Simulation summary

r²SCAN+rVV10 on rev-vdW-DF2 geometries gives an ordered monolayer of the phosphonic acid C12H27O3P (R-PO(OH)2 → RPO3H* + ½ H2, R = dodecyl) on Cu(111) (clean surface) (3.64 molecules per nm², 1 per cell) (remark: this kind of calculation missed its lab check; such changes were mostly too negative) a work function shift ΔΦ on coating of -1.04 eV.

rev-vdW-DF2 predicts that an ordered monolayer of the thiol C4H10S (R-SH → RS* + ½ H2, R = butyl) on bare W(110) (3.54 molecules per nm², 1 per cell) (remark: this kind of calculation missed its lab check; such changes were mostly too negative) has a work function shift ΔΦ on coating of -1.75 eV.

BEEF-vdW on rev-vdW-DF2 geometries predicts that an ordered monolayer of the thiol C2H6S (R-SH → RS* + H*, R = ethyl, H* on a surface anion) on clean monoclinic HfO2(-111) (4.58 molecules per nm², 2 per cell) (remark: this kind of calculation missed its lab check; such changes were mostly too negative; protons moved, so the layer isn't quite the equation's product) has a work function change upon coating (vacuum level shift, no band bending) of -0.88 eV.

BEEF-vdW on rev-vdW-DF2 geometries predicts that an ordered monolayer of the amine C12H27N (R-NH2 → RNH2*, R = dodecyl) on pristine α-Al2O3(0001) (5.11 molecules per nm², 1 per cell) (remark: this kind of calculation missed its lab check; such changes were mostly too negative) has a work function change upon coating (vacuum level shift, no band bending) of -3.71 eV.

optB88-vdW on rev-vdW-DF2 geometries predicts that an ordered monolayer of the sulfonic acid C4H10O3S (R-SO3H → RSO3* + H*, R = butyl, H* on a surface anion) on clean Cu2O(111) (4.84 molecules per nm², 3 per cell) (remark: this kind of calculation missed its lab check; such changes were mostly too negative; a non-stoichiometric surface may be more stable; not every molecule is bonded to the surface; protons moved, so the layer isn't quite the equation's product; includes a rearrangement of the surface) has a work function change upon coating (vacuum level shift, no band bending) of -1.44 eV.

rev-vdW-DF2 predicts that an ordered monolayer of the phosphonic acid C10H6F17O3P (R-PO(OH)2 → RPO3* + H2, R = 1H,1H,2H,2H-perfluorodecyl) on bare Ru(0001) (2.27 molecules per nm², 1 per cell) (remark: this kind of calculation missed its lab check; such changes were mostly too negative) has a work function shift ΔΦ on coating of 0.23 eV.

optB88-vdW on rev-vdW-DF2 geometries gives an ordered monolayer of the amine C6H7N (R-NH2 → RNH2*, R = phenyl) on Co(0001) (clean surface) (3.81 molecules per nm², 2 per cell) (remark: this kind of calculation missed its lab check; such changes were mostly too negative; noisy by about 0.05 eV) a work function shift ΔΦ on coating of -2.10 eV.

BEEF-vdW on rev-vdW-DF2 geometries predicts that an ordered monolayer of the aminosilane C16H34F3NSi (O-H* + R-SiMe2(NMe2) → O-SiMe2R* + HNMe2, R = 12,12,12-trifluorododecyl) on α-quartz SiO2(0001) slab with a geminal hydroxyl coverage of 9.7 OH/nm² (1.95 molecules per nm², 2 per cell) (remark: this kind of calculation missed its lab check; such changes were mostly too negative) has a work function change upon coating (vacuum level shift, no band bending) of -0.10 eV.